SiOCH, modeled as methylated amorphous SiO2 with 2.8 Si-CH3 and 1.4 OH per nm², reaction MeSH → SMe* + H* (by S-H scission, opening one of the surface's Si-O bonds; MeSH = methanethiol), supercell area 1.45 nm², p_gas = 10 Pa
functional: transition-state theory on r2SCAN+rVV10
remark: this method missed its lab check on sticking probabilities; one patch of a glass that a learned potential made; the slab may have a lower form
Arrhenius activation energy at 250 °C, relative to the adsorbed state: 1.37 eV
log10 of the first-order pre-exponential factor for reaction of the adsorbed species in s⁻¹ at 250 °C: 11.4
log10 k_fwd (k_fwd in s⁻¹, adsorbed reactant) at 250 °C: -1.8
log10(k_rev/s⁻¹) at 250 °C: 3.0
log10 of the forward rate per site in s⁻¹ at 250 °C, ignoring the reverse reaction: -8.6

amorphous HfO2 surface bearing 6.7 OH groups per nm², reaction O-H* + Hf(OtBu)4 → O-Hf(OtBu)3* + tBuOH (Hf(OtBu)4 = tetrakis(tert-butoxo)hafnium) at a full inhibitor layer of acetic acid (bound by AcOH + OH* → C2H3O2* + H2O; 6.7 per nm²), less one molecule per cell,, supercell area 1.19 nm², p_gas = 10 Pa
functional: transition-state theory on ωB97M-V//r2SCAN+rVV10
remark: not checked against measurements; a higher saddle may lie on the way; a surface atom is drawn up, over an unknown barrier; an unconfirmed saddle; crowded by its periodic images; one patch of a glass that a learned potential made; with estimated vibrations
Arrhenius activation energy at 250 °C, relative to the adsorbed state: 1.18 eV
log10 k_fwd (k_fwd in s⁻¹, adsorbed reactant) at 250 °C: 1.7

bare Ru(0001) slab, reaction Hf(OtBu)4 → C16H35HfO4* + H* (by C-H scission; Hf(OtBu)4 = tetrakis(tert-butoxo)hafnium) at a full inhibitor layer of acetic acid (bound by AcOH → C2H3O2* + ½ H2; 7.6 per nm²), supercell area 1.57 nm², p_gas = 10 Pa
functional: transition-state theory on optB88-vdW//r2SCAN+rVV10
remark: not checked against measurements; from a constrained structure, not a true saddle; the inhibitors move aside, over an unknown barrier; with estimated vibrations
Arrhenius activation energy at 250 °C, relative to the adsorbed state: 4.74 eV
log10 k_fwd (k_fwd in s⁻¹, adsorbed reactant) at 250 °C: -34.3
log10 of the reactive sticking coefficient at 250 °C: -46.4

amorphous Si3N4 with surface densities of 4.3 NH2 and 4.3 NH per nm², reaction [C8H17O3P]H* + RuO4 → [C8H17O3P]ORuO2(OH)* at a full inhibitor layer of octylphosphonic acid (bound by OctPO3H2 + NH2* → PC8H18O3* + NH3; 4.3 per nm²), less one molecule per cell,, supercell area 1.16 nm², p_gas = 10 Pa
functional: transition-state theory on HSE06-D3(BJ)//r2SCAN+rVV10
remark: not checked against measurements; an unconfirmed saddle; its edge-sharing tetrahedra may be unusually reactive; its electronic state is in doubt; one patch of a glass that a learned potential made; the reference layer relaxed to a lower form; the slab has a lower form; with estimated vibrations
Arrhenius activation energy at 250 °C, relative to the adsorbed state: 0.88 eV
log10 k_fwd (k_fwd in s⁻¹, adsorbed reactant) at 250 °C: 3.5
log10(k_rev/s⁻¹) at 250 °C: -12.6
log10 of the reactive sticking coefficient at 250 °C: -9.4

amorphous TiO2 surface bearing 4.1 OH groups per nm², reaction O-H* + Hf(NMe2)4 → O-Hf(NMe2)3* + HNMe2 (Hf(NMe2)4 = tetrakis(dimethylamido)hafnium) at a full inhibitor layer of 3-hexyne (bound by hexyne + H* → C6H11*; 2.7 per nm²), less one molecule per cell,, supercell area 1.46 nm², p_gas = 10 Pa
functional: transition-state theory on rev-vdW-DF2//r2SCAN+rVV10
remark: not checked against measurements; from a constrained structure, not a true saddle; one patch of a glass that a learned potential made; the top may be a constrained point on the way into the layer; with estimated vibrations
Arrhenius activation energy at 250 °C, relative to the adsorbed state: 0.49 eV
log10 k_fwd (k_fwd in s⁻¹, adsorbed reactant) at 250 °C: 7.3
log10(k_rev/s⁻¹) at 250 °C: -1.5
log10 of the reactive sticking coefficient at 250 °C: -6.1

bare TiN(100), reaction MoO2Cl2 → MoO2Cl* + Cl* at a full inhibitor layer of pivalic acid (bound by tBuCOOH → C5H9O2* + ½ H2; 3.9 per nm²), 1.78 nm² cell, gas at 10 Pa
functional: transition-state theory on optB88-vdW//r2SCAN+rVV10
remark: not checked against measurements; its electronic state is in doubt; the adsorbed precursor is ionized, so this holds only at about one per cell; the reference layer relaxed to a lower form; with estimated vibrations
Arrhenius activation energy at 400 °C, relative to the adsorbed state: 2.00 eV
log10 k_fwd (k_fwd in s⁻¹, adsorbed reactant) at 400 °C: -4.4
log10 of the forward rate per site in s⁻¹ at 400 °C, ignoring the reverse reaction: -12.6

bare W(110) slab, reaction [CH3O3S]* + Mo(CO)6 → [CH3O3S]Mo(CO)5* + CO at a full inhibitor layer of methanesulfonic acid (bound by MeSO3H → CH3SO3* + ½ H2; 6.1 per nm²), less one molecule per cell,, supercell area 1.48 nm², p_gas = 10 Pa
functional: transition-state theory on rev-vdW-DF2//r2SCAN+rVV10
remark: not checked against measurements; with estimated vibrations
Arrhenius activation energy at 250 °C, relative to the adsorbed state: 1.30 eV
log10 k_fwd (k_fwd in s⁻¹, adsorbed reactant) at 250 °C: -2.5
log10(k_rev/s⁻¹) at 250 °C: 4.5
log10 of the reactive sticking coefficient at 250 °C: -17.0

bare Mo(110) slab, reaction Ru(EtCp)2 → C14H17Ru* + H* (by C-H scission; Ru(EtCp)2 = bis(ethylcyclopentadienyl)ruthenium) at a full inhibitor layer of pyridine (bound by pyridine → C5H4N* + ½ H2; 4.6 per nm²), less one molecule per cell,, supercell area 1.54 nm², p_gas = 10 Pa
functional: transition-state theory on r2SCAN+rVV10
remark: not checked against measurements; the inhibitors move aside, over an unknown barrier; with estimated vibrations
Arrhenius activation energy at 250 °C, relative to the adsorbed state: 0.81 eV
log10 of the first-order pre-exponential factor for reaction of the adsorbed species in s⁻¹ at 250 °C: 12.9
log10 k_fwd (k_fwd in s⁻¹, adsorbed reactant) at 250 °C: 5.1
log10(k_rev/s⁻¹) at 250 °C: 2.3
log10 of the reactive sticking coefficient at 250 °C: -6.0

bare Cu(111) slab, reaction [C5HF6O2]* + Ru(tmm)(CO)3 → [C5HF6O2]Ru(tmm)(CO)2* + CO (Ru(tmm)(CO)3 = tricarbonyl(trimethylenemethane)ruthenium) at a full inhibitor layer of hexafluoroacetylacetone (enol) (bound by Hhfac → C5HO2F6* + ½ H2; 2.7 per nm²), supercell area 1.48 nm², p_gas = 10 Pa
functional: transition-state theory on optB88-vdW//r2SCAN+rVV10
remark: not checked against measurements; an unconfirmed saddle; with estimated vibrations
Arrhenius activation energy at 250 °C, relative to the adsorbed state: 2.19 eV
log10 k_fwd (k_fwd in s⁻¹, adsorbed reactant) at 250 °C: -8.1
log10(k_rev/s⁻¹) at 250 °C: 8.3
log10 of the reactive sticking coefficient at 250 °C: -21.7

amorphous Al2O3 surface bearing 7.2 OH groups per nm², reaction O-H* + MoO2Cl2 → O-MoO2Cl* + HCl at a full inhibitor layer of tris(dimethylamino)(methyl)silane (bound by SiMe(NMe2)3 + H* → SiC5H15N2* + C2H7N; 1.8 per nm²), less one molecule per cell,, supercell area 1.11 nm², p_gas = 10 Pa
functional: transition-state theory on rev-vdW-DF2//r2SCAN+rVV10
remark: not checked against measurements; one patch of a glass that a learned potential made; other bonds change too; the slab has a lower form; with estimated vibrations
Arrhenius activation energy at 400 °C, relative to the adsorbed state: 0.39 eV
log10 k_fwd (k_fwd in s⁻¹, adsorbed reactant) at 400 °C: 10.3
log10(k_rev/s⁻¹) at 400 °C: 8.6
Ea for desorption of the gaseous product (Arrhenius, 400 °C): 0.67 eV
log10 of the rate coefficient for desorption of the gaseous product in s⁻¹ at 400 °C: 10.6
log10 of the reactive sticking coefficient at 400 °C: 0.0

Cu2O(100) with 5.6×10¹⁴ cm⁻² bridging OH (copper native oxide model), reaction O-H* + Mo(MeCp)(CO)2(NO) → O-Mo(CO)2(NO)* + MeCpH (Mo(MeCp)(CO)2(NO) = dicarbonyl(methylcyclopentadienyl)(nitrosyl)molybdenum), supercell area 1.43 nm², p_gas = 10 Pa
functional: transition-state theory on optB88-vdW//r2SCAN+rVV10
remark: r2SCAN+rVV10 missed its lab check on sticking probabilities
Arrhenius activation energy at 250 °C, relative to the adsorbed state: 1.13 eV
log10 k_fwd (k_fwd in s⁻¹, adsorbed reactant) at 250 °C: 1.4
log10(k_rev/s⁻¹) at 250 °C: 9.5
log10 of the reactive sticking coefficient at 250 °C: -8.5

bare C54-TiSi2(001) slab, reaction Ru(tmm)(CO)3 → Ru(tmm)(CO)2* + CO* (Ru(tmm)(CO)3 = tricarbonyl(trimethylenemethane)ruthenium) at a full inhibitor layer of trimethoxy(propyl)silane (bound by Si(nPr)(OMe)3 → SiC5H13O2* + CH3O*; 1.3 per nm²), supercell area 1.57 nm², p_gas = 10 Pa
functional: transition-state theory on rev-vdW-DF2//r2SCAN+rVV10
remark: not checked against measurements; from a constrained structure, not a true saddle; the inhibitors move aside, over an unknown barrier; the slab has a lower form; the top may be a constrained point on the way into the layer; with estimated vibrations
Arrhenius activation energy at 250 °C, relative to the adsorbed state: 0.31 eV
log10 k_fwd (k_fwd in s⁻¹, adsorbed reactant) at 250 °C: 10.5
log10(k_rev/s⁻¹) at 250 °C: 5.3
log10 of the forward rate per site in s⁻¹ at 250 °C, ignoring the reverse reaction: 0.8